Calculated properties

Compound, Space group, System, Functional, Remark, Result, expt.
GaAlNAs, P3m1, "(11-20) surface, 7.0 Å film", GGA-PBEsol, -, electron affinity (EA) 3.99 eV, -
Nb1 O8 Ta1 Ti2, C2/m, -, GGA-PBEsol, doubtful, electronic density of states near the Fermi level (within about 0.4 eV) 0.474 states/eV per atom; electron spin polarization in an energy window around E_F 24.68 %, -
(010) ordered Sn0.5Si0.5O2 surface, Pc, 10.7 Å film, LAK, -, electron affinity (EA) 4.99 eV, -
GaHg, P213, "(001) surface, 11.4 Å film", GGA-PBE, -, mean NN distance 2.772 Å; z_max − z_min of the slab's atomic positions 9.525 Å; minimum interatomic distance 2.629 Å, -
nickeline (NiAs), -, "neutral V_As center, 32-atom cell, Ni-rich", GGA-PBE, -, formation energy 0.79 eV, -
Mg2 O1 S1, P4/mmm, -, PBE+D3(BJ), doubtful: the cell and its end members may not have kept one structure, MgO–MgS mixing energy (Fm-3m endmembers as reference) 367.9 meV per atom, -
Al3 Cu1 Ir1, P3m1, -, GGA-PBE, -, average volume per atom 15.6 Å³/atom, -
Cl6 Mn1 Ni2, C2/m, "nanosheet, 1 layer", rev-vdW-DF2, -, maximum atom-resolved spin moment 4.412 μB, -
Al1 As5 Ga6 P2, R3m, -, GGA-PBEsol, -, calculated widest gap in the density of states around E_F 0.752 eV; calculated E_LUMO − E_HOMO 0.752 eV, -
CoNiSi4, R-3m, "(11-20) surface, 3.8 Å film", GGA-PBE, -, mean NN distance 2.302 Å; z_max − z_min of the slab's atomic positions 2.106 Å; minimum interatomic distance 2.288 Å, -
(100) O4 Si1 W1 surface, Cmmm, 9.5 Å film, GGA-PBEsol, -, electronic density of states near the Fermi level (within about 0.2 eV) 0.113 states/eV per atom, -
γ''-NbNi3, I4/mmm, "(100) surface, 5.4 Å film", GGA-PBEsol, -, specific surface energy 2.93 J/m^2, -
(010) ordered Sn0.5Ge0.5N surface, Ima2, 3.8 Å film, optB88-vdW, -, specific surface energy 1.08 J/m^2, -
ordered In0.375Ga0.625Se, -, nanosheet, r²SCAN+D4, doubtful: it includes the strain energy of another functional's geometry, E_mix (reference: InSe and GaSe sheets of the same type) 17.19 meV per atom, -
(010) Al1 Nb1 O4 surface, Cmmm, 6.5 Å film, HSE06@PBE, -, IP 8.29 eV, -
Mo3 Re1 S8, Pmm2, -, r²SCAN+rVV10, -, E_form -0.91 eV/atom, -
(0001) beta-Si3N4 surface, -, 7.3 Å film, r²SCAN, doubtful: it includes the strain energy of another functional's geometry, specific surface energy 3.01 J/m^2, Si3N4 (phase not stated): mean surface energy 1.8 J/m² (clean powder)
PbF2, Fm-3m, "(111) surface, 6.9 Å film", GGA-PBE, doubtful, minimum interatomic distance 2.390 Å, -
N3 Sc2 Y1, P2/m, -, GGA-PBEsol, -, E_form -1.96 eV/atom, -
FeNiB2, Pmn21, "(010) surface, 15.3 Å film", GGA-PBE, -, electronic density of states near the Fermi level (within about 0.2 eV) 0.581 states/eV per atom, -
O2 Zr1, -, "thin (100)-oriented layer, about 9 Å thick, with Ti for the outermost Zr", GGA-PBE, -, IP 5.97 eV, -
CsCl-type TlI, Pm-3m, "neutral I_i center, 32-atom cell", DFT-LDA, doubtful, total spin moment per cell 0.407 μB; maximum atom-resolved spin moment 0.129 μB, -
Al1 In1 N4 Sc1 Y1, Pm, -, GGA-PBEsol, -, m_e* 0.34 m_0, -
Sn4As3P, Pm-3m, "Sb substituting for As, 1 in 12", GGA-PBEsol, -, "a-axis length 5.699 Å; ⟨d_NN⟩ (dopant site, 6-fold coordination) 2.932 Å; volume change per atom 1.407 %", -